Compound, Space group, Case, Functional, Remark, Result
bare GaAs(110), -, "surface Ga atom (bonded to 3 As, and to Cl of the adsorbate; 0.3 Å below the adsorbate-free surface's top heavy atom) beside the adsorbed product of the step MoO2Cl2 → MoO2Cl* + Cl*, coverage 0.74 per nm²", r²SCAN on r²SCAN+rVV10 geometries, the product may have lower forms, "Bader charge on Ga in the ground state 0.93 e; Bader charge on Ga in the core-hole state, including the charge of the hole 0.93 e"
single iron adatom on a suspended pristine graphene membrane, -, -, rev-vdW-DF2 on r²SCAN+rVV10 geometries, not checked against measurements; assumes that the spin changes freely, cross-layer diffusion barrier starting at the landing site 6.48 eV
monoclinic hafnium dioxide, P2₁/c, "Sn(Hf)-V(O) pair, charge +1, spin 1/2, on the O site with 3 Hf at a mean 2.08 Å, about C1 symmetry, nucleus: O with 3 Hf at 2.12 to 2.23 Å and 1 Sn at 2.27 Å, 2.27 Å from the atom with the most spin", r²SCAN on HSE06 geometries, this charge is never the stable one; in a test radical the isotropic part was over 25% off the all-electron value, isotropic part of the ¹⁷O hyperfine tensor -38.6 MHz; A_dip(¹⁷O) (A∥ = A_iso + 2A_dip) -6.95 MHz
gas-phase dissociative ionization e⁻ + BCl2(OSiMe3) → BCl2 + OSiMe3⁺ (rearranged) + 2 e⁻, -, -, B2GP-PLYP-D3(BJ)//ωB97X-D3(BJ), not checked against measurements, thermochemical reaction threshold ΔE(0 K) 12.43 eV
the reaction AlH2Br* → AlH2* + Br* on Mo(110), -, -, r²SCAN+rVV10//rev-vdW-DF2, "the same calculation in rev-vdW-DF2 missed its lab check; only an estimate, as no saddle converged", "ETS − EIS, with the adsorbed reactant as initial state 0.16 eV; TS energy vs. gas-phase reactant -3.33 eV"
"amorphous mixed oxide of indium, gallium and zinc in the atomic proportions 4:2:3", -, "Zn atom (bonded to 4 O; 2.30 Å from the defect) at interstitial H (charge -1; as H on metal; nearest metals In at 1.8 Å, Zn at 2.3 Å, In at 2.8 Å, Zn at 3.0 Å and Zn at 3.1 Å)", r²SCAN, such values missed their lab check; a learned potential made the glass; usually not the lowest form at this charge, zinc-67 quadrupolar coupling C_Q -32.4 MHz; electric field gradient asymmetry parameter 0.65
amorphous In-Ga-Zn oxide (In:Ga:Zn = 2:3:1), -, "O atom (bonded to 3 Ga at 1.88 to 2.02 Å), defect-free, quenched sample 2", r²SCAN, such values missed their lab check; a learned potential made the glass, C_Q (e²qQ/h) of ¹⁷O 5.16 MHz; electric field gradient asymmetry parameter 0.30
gas-phase reaction Ni(allyl)Cp + AlH₃ → NiHCp + AlH₂(CH₂CHCH₂), -, -, transition-state theory with Eckart tunneling on PW6B95-D3(BJ)//ωB97X-D3(BJ), "not checked against measurements; in ωB97M-V at 300 °C it's limited by the products' separation, so only an upper bound; part of the path wasn't followed, so the barrier may be higher; needs a change of spin, so may be far slower; overstated, as the saddle lies below the reactants", "log₁₀ k∞ at 100 °C (triplet PES, k∞ in cm³ molec⁻¹ s⁻¹) -15.8; log₁₀ k∞ at 200 °C (triplet PES, k∞ in cm³ molec⁻¹ s⁻¹) -13.8; log₁₀ k∞ at 300 °C (triplet PES, k∞ in cm³ molec⁻¹ s⁻¹) -12.4; log₁₀ k∞ at 400 °C (triplet PES, k∞ in cm³ molec⁻¹ s⁻¹) -11.4"
gaseous Bi(vinyl)3⁺, -, "doublet, cation of: trivinylbismuth", ωB97X-D3(BJ), -, net Hirshfeld charge on the Bi atom 0.66 e; least positive Hirshfeld charge on one vinyl ligand 0.10 e; most positive Hirshfeld charge on one vinyl ligand 0.12 e; Hirshfeld spin population on the Bi atom 0.54; lowest Hirshfeld spin population on one vinyl ligand 0.14; highest Hirshfeld spin population on one vinyl ligand 0.15
tetragonal P42/nmc ZrO₂ with Ti substituting 6.25% of the cations, -, "in-plane cell vectors of the polar phase's (001) plane scaled by +1% biaxial strain, own orientation of lowest energy, one special quasi-random Zr₃₀Ti₂O₆₄ cell", r²SCAN+rVV10, "this method missed its lab check; the tetragonal cell is distorted, and is tetragonal only on average", "average clamped static dielectric constant 42.2; static ε^S33 in the film frame, with the fourfold axis in the film plane 58.0; minimum principal value of the static relative permittivity tensor at fixed strain 18.2; middle eigenvalue of the static dielectric tensor at fixed strain 47.5; largest eigenvalue of the static dielectric tensor at fixed strain 60.8"
two-atom system of uncharged Ba and Re in free space, -, "lowest-energy state found, zero impact parameter, as a function of c.m. collision energy", scalar-relativistic LDA, "not checked against measurements; lacks spin-orbit coupling, which matters here", distance of closest approach r0 at E = 1 eV 1.935 Å; distance of closest approach r0 at E = 3 eV 1.857 Å; distance of closest approach r0 at E = 10 eV 1.701 Å; distance of closest approach r0 at E = 30 eV 1.507 Å; distance of closest approach r0 at E = 100 eV 1.252 Å
low-density non-crystalline InGaZnO₄ (mass density 5.24 g/cm³), -, "Zn atom (bonded to 4 O at 1.91 to 2.22 Å), quenched, defect-free, sample ID 6", r²SCAN, such values missed their lab check; a learned potential made the glass, zinc-67 quadrupolar coupling C_Q 26.5 MHz; electric field gradient asymmetry parameter 0.44
"zinc-blende ZnS(110), with one H2S for each top Zn, a third of them split into SH and H", -, surface Zn atom (bonded to 4 S; 2.0 Å below the surface's top heavy atom; one of 6 alike), HSE06 ΔSCF on r²SCAN+rVV10 geometries, "its lab check passed, but had no case like this; the surface is metastable, as it has a lower form; its calibration, in a metal, may not carry over", Zn 2p3/2 XPS binding energy on the vacuum scale with single-line experimental calibration 1026.70 eV
4H-silicon carbide, -, "B(C)-Oᵢ pair, lowest-energy configuration for each charge state", HSE06, not checked against measurements, "relaxation volume ΔV_rel of the +1 charge state, Fermi energy at the valence band edge 12.2 Å3; Ω_rel for q = +1 with EF at the conduction-band minimum 12.5 Å3; linear strain dependence of the formation energy under in-plane biaxial tension on (001), defect charge +1, Fermi level pinned at the valence band edge -414 meV/%; rate of change of the formation energy with uniaxial-stress tensile strain along [100], q = +1, Fermi energy at the valence band edge, lowest value over orientations -184 meV/%; max. dE_f/dε over orientations (uniaxial stress ∥ [100], tensile ε > 0, q = +1, EF = E_VBM) -122 meV/%"
H-covered Si(001)-2×1, -, "reaction H* + H* → H2(g) (recombinative desorption) at the two atoms of one dimer (Si-H and Sn-H), 2.36 nm² cell", transition-state theory on HSE06-D3(BJ)//r²SCAN+rVV10 with a CCSD(T) cluster correction, r2SCAN+rVV10 missed its lab check on barriers; a higher saddle may lie on the way; the surface rearranged as it relaxed, "log₁₀ of the first-order rate constant for barrier crossing at 400 °C, in s⁻¹ -1.6; log₁₀ of the first-order rate constant for barrier crossing at 600 °C, in s⁻¹ 1.9; log₁₀ of the first-order rate constant for barrier crossing at 800 °C, in s⁻¹ 4.0; log₁₀ of the first-order rate constant for barrier crossing at 1000 °C, in s⁻¹ 5.5"
the aqueous equilibrium HBr ⇌ Br⁻ + H⁺, -, -, PBE0-D3(BJ)/SMD//B3LYP-D4 with no outer waters and a literature proton hydration energy, the same calculation in ωB97M-V/SMD missed its lab check; the method's mean absolute error on like measurements is 3.8 log units, acid dissociation constant (pKa) at 25 °C -3.6
bare α-Al2O3(0001), -, "surface Al atom (bonded to 5 O; 1.5 Å below the adsorbate-free surface's top heavy atom) beside reacted SiMe3F (split into C2H6FSi (on Al and O) and CH3 (on Al)), coverage 0.73 per nm²", r²SCAN on r²SCAN+rVV10 geometries, other products may be lower, "Bader charge on Al in the ground state 2.50 e; Bader charge on Al in the core-hole state, including the charge of the hole 2.95 e"
rutile-type TiO₂ with 2 substitutional Al on the Ti sublattice and 1 vacancy on the O sublattice per 8-formula-unit cell, -, "most stable configuration found, (101)-oriented film pseudomorphic on MoO₂, P1 symmetry", DD-PBE0 on r²SCAN+rVV10 geometries, not checked against measurements, theoretical band-gap energy 3.95 eV
gas-phase dissociation GeMe3(SiMe3)⁺ → GeMe2(SiMe3)⁺ + CH3, -, -, ωB97M-V//ωB97X-D3(BJ), not checked against measurements, dissociation energy at 0 K 1.51 eV
sigma-5 (210)[001] symmetric tilt grain boundary in fcc Ir with N impurity, -, one impurity atom per 0.83 nm², GGA-PBEsol, only its sign in r2SCAN was checked against measurements; the fracture surfaces are metastable, "effect of solute on work of separation, per solute atom, Rice-Wang (positive = cohesion-enhancing, negative = embrittling), ground-state solute site on either fracture surface -2.21 eV"
bare Cu(111), -, "Br atom (bonded to 3 Cu of the surface; one of 2 alike) of reacted Br2 (split into 2 × Br (on Cu)), coverage 1.14 per nm²", RPBE ΔSCF on r²SCAN+rVV10 geometries, not checked against measurements; other products may be lower, "Br 3d5/2 core-level shift (CLS) in binding energy from Br bonded to Br in the free Br₂ molecule, after addition of the adsorbate-free work function -3.97 eV"
the reaction SiO* → O* + Si* on Ru(10-11), -, -, harmonic transition-state theory on rev-vdW-DF2, this method missed its lab check on barriers, "log10(k1/s⁻¹), forward step, T = 200 °C 8.7; log10(k1/s⁻¹), forward step, T = 300 °C 9.4; log10(k1/s⁻¹), forward step, T = 400 °C 10.0; log10 of the reverse rate constant in s⁻¹ at 300 °C, per site at unit coverages 4.3; log10 of the reactive sticking coefficient at 300 °C 0.0"
gas-phase dissociation Mo(MeCp)(CO)(NO) → Mo(MeCp)(NO) + CO, -, -, ωB97M-V//ωB97X-D3(BJ), not checked against measurements; the double hybrid and the other functionals disagree; a ground state's spin is unsure, ΔE_diss(0 K) 1.94 eV
O_3≡Si• defect near the SiO₂/Si(001) interface (model 3), -, "3.6 Å into the amorphous SiO2 from interface 2, total charge 0, reaction: Si• + H2O → Si-OH + H", LC-ωPBE, "one path at one site in one model; the released atom ends up bonded, not free; not checked against measurements", formation energy of the initial state from the neutral dangling bond and gas-phase H₂O -0.14 eV; apparent activation energy relative to the separated neutral dangling bond and gas-phase H₂O 0.88 eV